{"formula": "Si₅GeSn₄", "sg": "R3m, rhombohedral", "xc": "optB86b-vdW", "remark": "doubtful: it includes the strain energy of another functional's geometry", "formation enthalpy [eV/atom]": 0.1}
{"formula": "BeMn3O6", "sg": "R3", "xc": "r2SCAN", "formation enthalpy [eV/atom]": -2.2}